DFT results

compound	space group	case	functional	remark	result
Mg3AlSc2Cd2	#71	-	r²SCAN	-	DOS within ~0.4 eV of E_F 0.443 states/eV per atom
Ba2Au4Zn3Ga	#115	neutral Zn vacancy (4-fold site), 30-site supercell	HSE	-	DOS within ~0.4 eV of E_F 0.415 states/eV per atom
HfZr4N5	I4/mmm	Nb substituting for Zr (site 2 of 2), 25% Nb	GGA-PBEsol	doubtful: the average over energy may be far from the value at the Fermi level itself, and can even change the other way	DOS within ~0.4 eV of E_F 0.328 states/eV per atom
Ti2Al5	P-1	neutral N interstitial, 28-atom cell	BEEF-vdW	-	DOS within ~0.4 eV of E_F 0.593 states/eV per atom
YGa6	#125	-	r²SCAN	-	DOS within ~0.4 eV of E_F 0.183 states/eV per atom
MnPt5P	#123	Co on the Pt site (11-fold site), 1/20 substitution	HSE	-	DOS within ~0.4 eV of E_F 0.265 states/eV per atom; spin polarisation near the Fermi level 11.98 %; total spin magnetic moment of the cell 21.5 μB; largest atomic spin magnetic moment 4.466 μB
MgCu2SbS4	#121	neutral Mg vacancy, 32-site supercell	v2-sregTM	-	DOS within ~0.4 eV of E_F 0.249 states/eV per atom
LaCo2	#227	Fe on the Co site, 1/16 substitution	r²SCAN	doubtful	DOS within ~0.4 eV of E_F 0.798 states/eV per atom; spin polarisation near the Fermi level -42.04 %; total spin magnetic moment of the cell 12.68 μB
RhCoZnAl	#216	-	GGA-PBEsol	-	DOS within ~0.4 eV of E_F 0.636 states/eV per atom
ScTiCu4Al2	Fddd	-	LDA	-	DOS within ~0.4 eV of E_F 0.336 states/eV per atom
FeCoRu2Ga4	#107	-	r²SCAN+rVV10	doubtful	DOS within ~0.4 eV of E_F 0.541 states/eV per atom; spin polarisation near the Fermi level -14.48 %; largest atomic spin magnetic moment 2.585 μB
ω-WB2	-	Au on the W site, 1/16 substitution	r²SCAN+rVV10	-	DOS within ~0.4 eV of E_F 0.255 states/eV per atom
Y3PdAg2	#123	Au on the Pd site, 1/4 substitution	mBEEF	-	DOS within ~0.4 eV of E_F 0.666 states/eV per atom
CaPtAuAl2	P4/nmm	neutral Ca vacancy, 30-atom cell	r²SCAN+SOC	-	DOS within ~0.4 eV of E_F 0.464 states/eV per atom
A15 Mo3Ge	-	-	r²SCAN+rVV10	-	DOS within ~0.4 eV of E_F 0.484 states/eV per atom
HfZr2NbZn8	#8	neutral antisite Zn on the Zr sublattice (next to 1 Hf, 12 Zn and 3 Zr), 36-site supercell	r²SCAN	-	DOS within ~0.4 eV of E_F 0.735 states/eV per atom
La5Si2Sb	#69	neutral antisite Sb on the Si sublattice (site 2 of 2), 32-site supercell	HISS	doubtful: the cells may differ in a second way, such as a distortion that only some of them made, so their differences needn't come from the stated change	DOS within ~0.4 eV of E_F 0.951 states/eV per atom
WCo	#194	Ir on the Co site, 1/18 substitution	SOGGA	-	DOS within ~0.4 eV of E_F 0.906 states/eV per atom
Ti3Co4Al	#123	Sn on the Al site, 1/4 substitution	r²SCAN	-	DOS within ~0.4 eV of E_F 0.391 states/eV per atom; spin polarisation near the Fermi level 82.68 %; total spin magnetic moment of the cell 12.79 μB; largest atomic spin magnetic moment 1.245 μB
Zr2TiMo3N6	#149	neutral Mo vacancy (site 2 of 3), 36-site supercell	HISS	-	DOS within ~0.4 eV of E_F 0.252 states/eV per atom
Mg2Cu3Ga	P63/mmc	Hg substituting for Ga, 1 in 6	SG4	-	DOS within ~0.4 eV of E_F 0.295 states/eV per atom
SrPt4Ga2	#136	neutral Sr vacancy, 28-site supercell	GGA-PBEsol	-	DOS within ~0.4 eV of E_F 0.369 states/eV per atom
Zr3Co2PdAl3	#157	-	v2-sregTM	-	DOS within ~0.4 eV of E_F 0.583 states/eV per atom
YRh5SnP2	#123	Si on the Sn site, 1/4 substitution	r²SCAN	-	DOS within ~0.4 eV of E_F 0.392 states/eV per atom
Pt2B	#194	-	r²SCAN+SOC	-	DOS within ~0.4 eV of E_F 0.476 states/eV per atom
Zr2TiPt4Si4	Immm	-	LDA	-	DOS within ~0.4 eV of E_F 0.411 states/eV per atom
Ca2Ru2O7	#141	Se on the Ru site, 1/8 substitution	r²SCAN+rVV10	-	DOS within ~0.4 eV of E_F 0.577 states/eV per atom
La3BiSe2	#164	Te on the Se site, 1/8 substitution	GGA-PBEsol	-	DOS within ~0.4 eV of E_F 0.511 states/eV per atom
ikunolite (Bi4S3)	#166	neutral Bi self-interstitial, 28-site supercell	r²SCAN+D3(BJ)	-	DOS within ~0.4 eV of E_F 0.186 states/eV per atom
Mg3Cu8In	#156	Sn on the Mg site (next to 12 Cu, 1 In and 3 Mg), 1/9 substitution	optB88-vdW	-	DOS within ~0.4 eV of E_F 0.340 states/eV per atom
MgRuAs	#62	-	LDA	-	DOS within ~0.4 eV of E_F 0.452 states/eV per atom
Ti6Al2N	P-3m1	-	BEEF-vdW	-	DOS within ~0.4 eV of E_F 1.018 states/eV per atom